Simulation summary

GaAs (F-43m), [100] tensile deformation with full transverse and shear relaxation
functional: r2SCAN
Ga-As bond length (most elongated bond of this type) under a tensile strain of 27.5%: 2.631 angstrom
Ga-As bond length (most elongated bond of this type) under a tensile strain of 30%: 2.649 angstrom
Ga-As bond length (most elongated bond of this type) under a tensile strain of 32.5%: 2.667 angstrom
Ga-As bond length (most elongated bond of this type) under a tensile strain of 35%: 2.683 angstrom